Calculated properties

We ran WC on Te-site I in kotulskite (PdTe) (1 out of 16) (remark: doubtful: it includes the strain energy of another functional's geometry) and found that its substitutional energy is 0.25 eV. We ran GGA-PBEsol on Te-site Ca in paratellurite (TeO2) (1 out of 8) and found that its substitutional energy is -3.52 eV.